DFT results

We ran SevenNet-l3i5 (machine-learned potential) on ScV<sub>3</sub>O<sub>4</sub>Cl<sub>4</sub> (space group Fmm2) (remark: doubtful: it includes the strain energy of another functional's geometry) and found that its alloy formation enthalpy from the Pmmn parent compounds ScOCl and VOCl is -3.824 meV per atom.